We ran DFT-HSE06 on Al2Ga3N3As2 (C2, #5) and found that its shortest bond length from Ga to its first coordination sphere is 1.996 Å and its longest Ga–neighbour distance in the first coordination sphere is 2.030 Å. When GaSF (P3m1, #156) (P = 0.5 GPa) is calculated with HSE06+D3 (remark: doubtful: two programs disagree under rVV10), the shortest bond length from Ga to its first coordination sphere is 1.759 Å and the longest Ga–neighbour distance in the first coordination sphere is 1.759 Å. We ran DFT-HSE06 on InGa5Al2As8 (C2, #5) and found that its shortest bond length from Ga to its first coordination sphere is 2.436 Å and its longest Ga–neighbour distance in the first coordination sphere is 2.488 Å.